PBE predicts that AlGaPSb (Pm) (1/1 superlattice) has a mean interatomic distance between gallium and its 4 nearest neighbouring atoms of 2.550 Å and a mean interatomic distance between aluminum and its 4 nearest neighbouring atoms of 2.543 Å.